Computed values

Calculations on the Ni_Y defect in C-type yttrium(III) oxide (on the Y site with 6 O neighbours at a mean 2.28 Å, net spin 1 μB at charge +2 and 0 μB at charge +1, in a metastable form at charge +2) with HISS (remark: the same atoms are lower as another defect; the host also self-traps holes; such values missed their lab check) yield a vertical valence-band-to-defect transition energy, initial charge +2 of 1.97 eV.
With HISS, we obtain for the B_Si–C_i pair in elemental silicon (Si) (net spin 0 μB at charge +1 and 1 μB at charge 0) (remark: such values missed their lab check) a vertical optical ionization energy, electron to the conduction band, initial charge state 0 of 1.41 eV.
Calculations on the N_i defect in ordered Hf0.5Zr0.5O2 (#7) (net spin 1 μB at charge +4 and 0 μB at charge +3, in a metastable form at charge +4) with DD-r2SCAN (remark: one charge is never the lowest (negative U); the host also self-traps holes; such values missed their lab check) yield a vertical valence-band-to-defect transition energy, initial charge +4 of 1.91 eV.
With HISS, we obtain for Ti on La's site in hexagonal La2O3 (P-3m1) (net spin 1 μB at charge 0 and 0 μB at charge -1, in a metastable form at charge 0) (remark: the spin is unsure; a lower electronic state was found; such values missed their lab check) a vertical optical ionization energy, electron to the conduction band, initial charge state -1 of 1.86 eV.